DFT results

According to HSE06, RbBaHgBi in F-43m has a calculated lowest direct bandgap of 1.43 eV, a calculated E_g (with SOC) of 0.71 eV and a calculated smallest same-k valence-to-conduction gap with SOC of 0.79 eV. At the HSE06 level, AmBa₂O₆Pb in P1̄ shows a calculated lowest direct bandgap of 2.23 eV. At the r2SCAN+U level, F₆SnW in C2/c shows a calculated lowest direct bandgap of 2.21 eV and a calculated E_g (with SOC) of 2.21 eV. According to r²SCAN, N₄PmSmY₂ in P2/m (remark: 4f levels left out) has a calculated lowest direct bandgap of 0.33 eV. According to HSE06, N₃PuW in R3c has a calculated lowest direct bandgap of 1.34 eV. According to HSE06, AgF₈LiZn₂ in Cmmm has a calculated lowest direct bandgap of 1.66 eV, a calculated E_g (with SOC) of 1.66 eV and a calculated smallest same-k valence-to-conduction gap with SOC of 1.68 eV. According to r2SCAN+rVV10, Na2TlAgCl6 in R3 has a calculated lowest direct bandgap of 1.15 eV and a calculated E_g (with SOC) of 1.13 eV. At the HSE06 level, Cd₂GeSe₄ in I4̄ shows a calculated lowest direct bandgap of 1.91 eV, a calculated E_g (with SOC) of 1.78 eV and a calculated smallest same-k valence-to-conduction gap with SOC of 1.78 eV. At the r2SCAN+rVV10 level, CrCuH₁₂N₄O₄ in C2/c shows a calculated lowest direct bandgap of 1.82 eV. According to HSE06, Na₂S₅ in Pba2 has a calculated lowest direct bandgap of 2.64 eV and a calculated E_g (with SOC) of 2.52 eV. According to HSE06, CaGa2Te4 in Cccm has a calculated lowest direct bandgap of 1.18 eV, a calculated E_g (with SOC) of 0.79 eV and a calculated smallest same-k valence-to-conduction gap with SOC of 1.12 eV. At the HSE06 level, Bi₂Mo₂O₁₃Te₂ in P1̄ shows a calculated lowest direct bandgap of 3.88 eV, a calculated E_g (with SOC) of 3.60 eV and a calculated smallest same-k valence-to-conduction gap with SOC of 3.67 eV. According to HSE06, ClO₈P₂U in C2/m has a calculated lowest direct bandgap of 3.14 eV. At the GW (G₀W₀@r2SCAN) level, gamma-GeMg₂O₄ shows a calculated lowest direct bandgap of 6.56 eV, a spectral weight of the quasiparticle peak at the VBM of 0.80, a quasi-particle pole strength at the conduction band bottom of 0.85, a calculated E_g (with SOC) of 6.56 eV and a calculated smallest same-k valence-to-conduction gap with SOC of 6.56 eV. Measurements on GeMg2O4 (spinel, Fd-3m) find an optical gap of 5.1 eV (film, spectroscopic ellipsometry). According to HSE06, GdHoCu2O2S2 in P4mm (remark: 4f levels left out) has a calculated lowest direct bandgap of 2.70 eV. According to HSE06, K2MoS4 in Pnma has a calculated lowest direct bandgap of 2.09 eV and a calculated E_g (with SOC) of 2.09 eV.